Simulation summary

Ti at the coincidence interface of Cu(111) with Ti(0001), areal solute density 1/0.66 nm⁻², commensurate 4:3 surface cells, θ = 30°, ε(Ti) = -0.6%, -0.6% by RPBE (remark: not checked against measurements; an idealized interface, with no sites tried inside the Ti) => segregation energy at the preferred site with respect to the substitutional position in bulk Cu (negative = exothermic) -0.09 eV
Zn at the coincidence interface of Cu(111) with O-terminated α-quartz SiO2(0001), substituting on the most open Cu site, one solute atom per 0.66 nm², matched at 4:1 surface cells, rotated by 0°, SiO2 strained by 2.8% and 2.8% by r²SCAN (remark: not checked against measurements; an idealized interface, with no sites tried inside the SiO2) => solute segregation energy, referenced to a substitutional site in bulk Cu (negative values favour segregation) -0.16 eV
interfacial Al in the Cu(111)/Ti-TiN(111) coincidence interface (Ti-terminated TiN), A = 0.66 nm² per solute, coincidence lattice of 4:3 surface meshes, azimuthal rotation 30°, TiN strained by -2.4% and -2.4% by PBEsol (remark: not checked against measurements; an idealized interface, with no sites tried inside the TiN) => segregation energy at the preferred site with respect to the substitutional position in bulk Cu (negative = exothermic) -0.12 eV
grain-boundary Co in fcc Cu (Σ17 symmetric tilt, (410) plane, [001] axis), X_Cu substitutional at the GB, distance to GB plane 2.7 Å, one X atom per 0.79 nm² by r²SCAN (remark: this method missed its lab check) => solute segregation energy, referenced to a substitutional site in bulk Cu (negative values favour segregation) 0.03 eV